First-principles data

* Rh cluster (n = 6) deposited on α-cristobalite SiO2(101) with 4.9 Q³ (single) silanols per nm², most stable configuration found, no reaction with the surface: rev-vdW-DF2 (remark: the same calculation in r2SCAN+rVV10 missed its lab check; may include a change of the surface itself; the intact adatom is only metastable; rests on an intact structure that is metastable against reacting with the surface) E_detach (one atom to an isolated adatom) 2.83 eV
* 3-atom Re cluster on hydroxylated α-Al2O3(0001), with 15.3 bridging OH per nm², most stable configuration found, no reaction with the surface: rev-vdW-DF2 (remark: the same calculation in r2SCAN+rVV10 missed its lab check; may include a change of the surface itself) E_detach (one atom to an isolated adatom) 4.44 eV
* a 4-atom Sn cluster on bare ZrN(100), lowest form found, unreacted with the surface: RPBE (remark: the same calculation in r2SCAN+rVV10 missed its lab check; the program warned about an electronic state) E_detach (one atom to an isolated adatom) -0.18 eV